Computed values

SrAgF₄ (I4/mcm) by r2SCAN => mean Bader basin volume (Ag) 16.4 Å³, mean Bader basin volume (Sr) 16.1 Å³, mean Bader basin volume (F) 14.7 Å³
CaPd₅Si (P4/mmm) by r2SCAN => mean Bader basin volume (Ca) 11.4 Å³, mean Bader basin volume (Pd) 18.5 Å³, mean Bader basin volume (Si) 10.0 Å³
La3MnSe6 (Cmc21) by r²SCAN+rVV10 => mean Bader basin volume (La) 22.1 Å³, mean Bader basin volume (Mn) 14.9 Å³, mean Bader basin volume (Se) 35.0 Å³
C₆H₄BrNO₃ (P2₁/c) by r²SCAN+rVV10 => mean Bader basin volume (C) 10.6 Å³, mean Bader basin volume (H) 5.7 Å³, mean Bader basin volume (O) 15.8 Å³, mean Bader basin volume (N) 7.0 Å³, mean Bader basin volume (Br) 32.6 Å³
Ba₂HgF₈ (Immm) by r2SCAN => mean Bader basin volume (Ba) 22.3 Å³, mean Bader basin volume (Hg) 14.6 Å³, mean Bader basin volume (F) 13.5 Å³
Sr₂Pd₅Ga₄ (Fmmm) by r2SCAN => mean Bader basin volume (Sr) 19.2 Å³, mean Bader basin volume (Pd) 22.2 Å³, mean Bader basin volume (Ga) 16.9 Å³
RuZn₈ (I4/mmm) by r2SCAN => mean Bader basin volume (Ru) 17.7 Å³, mean Bader basin volume (Zn) 13.3 Å³
Rb₂Au₂SeS (Amm2) by r²SCAN+rVV10 => mean Bader basin volume (Rb) 27.2 Å³, mean Bader basin volume (Au) 31.3 Å³, mean Bader basin volume (Se) 33.2 Å³, mean Bader basin volume (S) 30.2 Å³
Ca₃Cu₄Ga₂ (C2/m) by r2SCAN => mean Bader basin volume (Ca) 14.2 Å³, mean Bader basin volume (Cu) 22.2 Å³, mean Bader basin volume (Ga) 22.9 Å³
SrBePaN₃ (P2₁/m) by r2SCAN => mean Bader basin volume (Sr) 17.8 Å³, mean Bader basin volume (Be) 1.6 Å³, mean Bader basin volume (Pa) 17.4 Å³, mean Bader basin volume (N) 17.4 Å³
CuIn2S3Cl (R-3m) by r2SCAN => mean Bader basin volume (Cu) 15.1 Å³, mean Bader basin volume (In) 15.1 Å³, mean Bader basin volume (S) 26.2 Å³, mean Bader basin volume (Cl) 27.9 Å³
PtSb₂ (Pnnm) by r2SCAN => mean Bader basin volume (Pt) 23.2 Å³, mean Bader basin volume (Sb) 24.1 Å³
Lu₂Ni₂Al (Immm) by r2SCAN => mean Bader basin volume (Lu) 15.5 Å³, mean Bader basin volume (Ni) 20.9 Å³, mean Bader basin volume (Al) 14.5 Å³
α-Ce₂S₃ (Pnma) by r2SCAN => mean Bader basin volume (Ce) 19.9 Å³, mean Bader basin volume (S) 27.2 Å³
Hf2Co2Ir2ZnAl (P-4m2) by r2SCAN => mean Bader basin volume (Hf) 12.0 Å³, mean Bader basin volume (Co) 14.0 Å³, mean Bader basin volume (Ir) 23.9 Å³, mean Bader basin volume (Zn) 11.8 Å³, mean Bader basin volume (Al) 6.3 Å³
Pt₂As (C2/m) by r2SCAN => mean Bader basin volume (Pt) 17.7 Å³, mean Bader basin volume (As) 14.2 Å³
Ag5Br2F5 (P-1) by r2SCAN => mean Bader basin volume (Ag) 17.9 Å³, mean Bader basin volume (Br) 27.3 Å³, mean Bader basin volume (F) 13.5 Å³
MgPd₂Sn₂ (Pmmn) by r2SCAN => mean Bader basin volume (Mg) 6.1 Å³, mean Bader basin volume (Pd) 22.8 Å³, mean Bader basin volume (Sn) 23.4 Å³
PdAm(IO₃)₄ (P1) by r2SCAN => mean Bader basin volume (Pd) 21.5 Å³, mean Bader basin volume (Am) 18.2 Å³, mean Bader basin volume (I) 17.1 Å³, mean Bader basin volume (O) 15.1 Å³
Au2SnBi (Pm) by r2SCAN => mean Bader basin volume (Au) 23.7 Å³, mean Bader basin volume (Sn) 22.0 Å³, mean Bader basin volume (Bi) 24.1 Å³
hexagonal ReB₂ by r2SCAN => mean Bader basin volume (Re) 13.2 Å³, mean Bader basin volume (B) 7.0 Å³
Sr2NiRhIn4 (Amm2) by r2SCAN => mean Bader basin volume (Sr) 19.8 Å³, mean Bader basin volume (Ni) 19.3 Å³, mean Bader basin volume (Rh) 24.6 Å³, mean Bader basin volume (In) 26.8 Å³
ErMo6Se8 (R-3) by r2SCAN => mean Bader basin volume (Er) 16.6 Å³, mean Bader basin volume (Mo) 14.1 Å³, mean Bader basin volume (Se) 25.6 Å³
C₈H₁₄MgN₄O₈ (P2₁/c) by r²SCAN+rVV10 => mean Bader basin volume (Mg) 4.7 Å³, mean Bader basin volume (C) 7.8 Å³, mean Bader basin volume (O) 16.9 Å³, mean Bader basin volume (N) 14.4 Å³, mean Bader basin volume (H) 3.2 Å³